Calculated properties

r2SCAN+rVV10 run on Cs3K2In(CN2)3 (P1) finished: density = 3.52 g/cm³, cohesive energy per atom = 4.42 eV per atom
DFT-PBEsol run on GeAs2Te5 (Pnma) finished: density = 4.88 g/cm³, ΔE vs. competing phases = 79 meV per atom, density of states at the Fermi level = 0.11 per eV per atom
DFT (r2SCAN) run on Co5ZnGa4 (P4/mmm) finished: density = 9.07 g/cm³, ΔE vs. competing phases = 19 meV per atom, cohesive energy per atom = 3.79 eV per atom, density of states at the Fermi level = 0.28 per eV per atom
r2SCAN+rVV10 run on Na6Ag4Mg5Si5O20 (I-4) finished: density = 3.83 g/cm³, ΔE vs. competing phases = 37 meV per atom, cohesive energy per atom = 5.14 eV per atom